DFT results

Ca4Pd2Au [R-3m] / r2SCAN+SOC / density of states within about 0.2 eV of the Fermi level 0.430 states/eV per atom